Calculated properties

NaCl-type lanthanum antimonide by DFT (PBE) → electronic density of states near the Fermi level (within about 0.2 eV) 0.144 states/eV per atom, average Fermi velocity 6.076 10⁵ m/s
lutetium(III) selenide (010) surface in No. 71, d_slab = 11.0 Å by DFT (PBEsol) → ionization energy 5.59 eV
YSc2AlN4 (yttrium scandium aluminum nitride) in No. 8 by DFT (PBEsol) (remark: doubtful: the gap is so narrow that the bands may be inverted) → directionally averaged hole effective mass (harmonic mean) 0.466 m0
lithium thiophosphate in No. 121 by DFT (PBE) → calculated energy gap 2.77 eV